{"formula": "rhombohedral K2BaMoWO8", "sg": "R3m", "xc": "TPSS", "remark": "doubtful: it includes the strain energy of another functional's geometry", "mixing enthalpy with respect to R-3m K2BaMo2O8 and R-3m K2BaW2O8 [meV atom⁻¹]": 0.113}